Computed values

At the PBEsol level, GaAl3AsSb3 (P3m1) shows an energy of formation of -0.13 eV per atom.
According to r2SCAN+D3(BJ), triclinic AgCuN2C2O2 (P-1, No. 2) (ordered P-1 structure with 100% unlike-atom pairs) has a mean electron mass of 1.52 electron masses.
At the optPBE-vdW level, tetragonal Zn4PbSe5 (I4/mmm, No. 139) shows a volume of 22.3 Å³ per atom.
According to optB88-vdW, orthorhombic CoTaTe5 (Cmcm, No. 63) has a density of states within about 0.4 eV of the Fermi level of 0.570 states/eV per atom.
According to PBEsol+DMFT, orthorhombic CoMoGe (Pnma, No. 62) has a largest lasting moment of a d shell in the paramagnet of 0.228 μB, a largest instantaneous moment of a d shell of 1.796 μB and a mass enhancement of the quasiparticles of 1.337.
According to HSE06, rhombohedral AlGa3N3P (R3m, No. 160) ((0001) in-plane biaxial strain of -1.5%) has a volume of 12.8 Å³ per atom.
At the HSE06 level, tetragonal La2Mg2Sb2As (I4/mmm, No. 139) shows a volume of 28.8 Å³ per atom.
According to PBEsol, Mn3IrCu2Al3 (P-62m) (at 12 GPa) has a density of states within about 0.2 eV of the Fermi level of 0.494 states/eV per atom, a spin polarisation near the Fermi level of -34.33 % and a largest spin moment on one atom of 2.808 μB.